Within GGA-PBEsol, a (11-20)-oriented surface of rhombohedral lanthanum gallate (d_slab = 11.1 Å) is found to have a surface energy per unit area of 1.1 J/m^2. Within r²SCAN, a (110)-oriented surface of diamond cubic silicon (5.8 Å slab, dangling bonds saturated with H) is found to have an IP of 5.0 eV. A (010)-oriented surface of zirconium germanate (ZrGeO4) (Cmmm, No. 65) (d_slab = 16.7 Å) was studied in GGA-PBEsol, where its surface energy per unit area equals 1.2 J/m^2. Bi_Si in thortveitite-type indium disilicate (substituted fraction x = 1/6) was studied in r2SCAN+D3(BJ), where its theoretical widest gap in the density of states around EF equals 1.485 eV and its theoretical energy gap between occupied and unoccupied states equals 0.747 eV. Within GGA-PBEsol, actinium (Ac) (Fm-3m, No. 225) is found to have a mean atomic volume of 42 Å^3/atom. A (010)-oriented surface of monoclinic zirconium oxide (P2_1/c, No. 14) (d_slab = 10.5 Å) was studied in MACE-MPA-0 (machine-learned potential), where its surface energy per unit area equals 2.1 J/m^2. In the lab, ZrO2 (monoclinic, P21/c) shows a mean surface energy of 3.4 J/m² (surface enthalpy, anhydrous surface, averaged over facets, calorimetry on nanoparticles). Within rigid-ion Morse (force field), SrCoO2 (P3_121, No. 152) is found to have a C44 of 22.59 GPa, a highest Γ-point phonon frequency of the simulation cell of 643.6 cm-1, a VRH Poisson's ratio of 0.367, a longitudinal sound velocity vl (polycrystalline) of 4.791 km s⁻¹, a transverse elastic wave velocity in the polycrystal of 2.197 km s⁻¹ and a Debye characteristic temperature from elastic data of 294.8 K. A (010)-oriented surface of NbW2Mo2 (Cm, No. 8) (d_slab = 4.5 Å) was studied in r²SCAN, where its density of states N(E) averaged over approximately EF ± 0.2 eV equals 1.088 states/eV per atom. In4Ga2PNAs4 (C222, No. 21) was studied in GGA-PBE, where its cell length a equals 5.805 Å, its cell parameter along the b axis equals 17.43 Å and its unit-cell parameter c equals 5.811 Å. SrCa2Ga3Ge3H3 (R3, No. 146) was studied in r²SCAN, where its mean atomic volume equals 18 Å^3/atom. Within PET-OMat-S (machine-learned potential), Pb6S3SeTe2 (P2/m, No. 10) is found to have a mean atomic volume of 30 Å^3/atom. Within PBEsol+D3(BJ), the (11-20) surface of MgHgS2 (R3m) (8.1 Å film) is found to have a conduction band minimum below the vacuum level of 4.3 eV. Within rSCAN, B substituting for Si (next to 3 Ge and 1 Si) in Ge3Si2 (Cm) (25% B) is found to have a theoretical widest gap in the density of states around EF of 0.204 eV and a theoretical energy gap between occupied and unoccupied states of 0.000 eV. In experiments on Si0.4Ge0.6 (alloy, amorphous), the optical gap is 1.41 eV (film, hydrogenated alloy). Neutral Mo_Ti in TiMoS2Se2 (P3m1, No. 156) (periodic cell with 24 atoms) was studied in rVV10, where its density of states N(E) averaged over approximately EF ± 0.4 eV equals 0.371 states/eV per atom. Neutral Va_Ni (site 2 of 4) in Ni4GeSi (Pmn2_1, No. 31) (periodic cell with 24 atoms) was studied in GGA-PBEsol (remark: doubtful: the average over energy may be far from the value at the Fermi level itself, and can even change the other way), where its density of states N(E) averaged over approximately EF ± 0.4 eV equals 0.440 states/eV per atom. Within GGA-PBEsol, yttrium monophosphide (YP) (I4/mmm, No. 139) is found to have an out-of-plane (c-axis) ρλ product of 55.24 10⁻¹⁶ Ω m². Within PBE0, Se_I in caesium dichloroiodide (CsICl2) (R-3m, No. 166) (substituted fraction x = 1/8) (remark: doubtful) is found to have a theoretical widest gap in the density of states around EF of 1.962 eV. A two-dimensional (2D) nanosheet of InGaSeTe (R3m, No. 160) (3-layer stack) was studied in HSE06@PBE, where its theoretical smallest direct gap equals 1.341 eV. Al2In3P3Sb2 (Cm) was studied in GGA-PBE (remark: doubtful), where its directionally averaged hole effective mass (harmonic mean) equals 0.295 m0. Neutral Cu_i in WVS4 (P-6m2, No. 187) (24-atom cell, μi = μi(pure element)) was studied in r²SCAN (remark: doubtful: it includes the strain energy of another functional's geometry), where its formation energy E_f equals 0.4 eV. ScCoSn (Fmmm, No. 69) was studied in GGA-PBE, where its magnetic moment equals 0.1 μB per atom. A (001)-oriented surface of Ni3Sn2Sb2 (C2/m, No. 12) (d_slab = 10.1 Å) was studied in GGA-PBEsol, where its theoretical bandgap equals 0.0 eV. Neutral Ta_i in TaNbO5 (Pm, No. 6) (periodic cell with 28 atoms) was studied in optB88-vdW (remark: doubtful: the moment doesn't fit the electron count, so bands are partly filled on this k-mesh), where its cell spin magnetic moment equals 0.852 μB and its largest atomic spin magnetic moment equals 0.245 μB. Ge_Ga in Ga-jadeite (NaGaSi2O6) (substituted fraction x = 1/4) was studied in GGA-PBEsol, where its theoretical widest gap in the density of states around EF equals 3.085 eV and its theoretical energy gap between occupied and unoccupied states equals 0.000 eV.